Simulation summary

Compound & Space group & System & Functional & Remark & Highest phonon wavenumber at q = 0 (without LO–TO splitting) [1/cm] \\
\hline
Zn$_{3}$Cd$_{3}$STe$_{5}$ & Pmmm & - & MACE-MPA-0 (machine-learned potential) & without LO-TO splitting & 198 \\
ordered Mg$_{0.8}$Cd$_{0.2}$S & R3m & - & MACE-MPA-0 (machine-learned potential) & without LO-TO splitting & 395 \\
MgZnSSe & P3m1 & - & MACE-MPA-0 (machine-learned potential) & without LO-TO splitting & 328 \\
MgCdHg$_{8}$Se$_{10}$ & P3m1 & - & MACE-MPA-0 (machine-learned potential) & without LO-TO splitting & 257 \\
V$_{2}$MoRu & Fm$\bar{3}$m & P = 4.5 GPa & DFT (PBEsol) & without LO-TO splitting & 258 \\
Ge$_{2}$Si & Imm2 & - & DFT (PBEsol) & without LO-TO splitting & 402 \\
In$_{4}$Ga$_{3}$N$_{6}$As & R3m & - & PET-OMat-S (machine-learned potential) & without LO-TO splitting & 649 \\
B20 CoGe & P213 & at 8 GPa & DFT-LDA & without LO-TO splitting & 322 \\